Within DFT-HSE06, Fe$_2$MnPd (Fm$\bar{3}$m) is found to have a theoretical band gap of 0.0 eV.